Computed values

TaNbMo10 (space group C2/m, monoclinic) by MS-B86bl (remark: doubtful: it includes the strain energy of another functional's geometry) -> excess enthalpy over a mechanical mixture of Cmmm NbMo5 and Cmmm TaMo5 0.077 meV atom⁻¹